Simulation summary

| Compound | Symmetry | Method | Formation energy referenced to the P21/m phases of HfSe3 and HfTe3 [meV per atom] |
|---|---|---|---|
| Hf2TeSe5 | Pm | HSE06+D3(BJ) | -0.614 |